At the DFT-PBE level, Fe2Co7Ni in P3m1, no. 156 shows a formation energy from the elements of 0.04 eV/atom.
According to PBE+U, Li2AgVF6 in P21/c, no. 14 has a max. atomic spin moment m_s of 1.900 μB.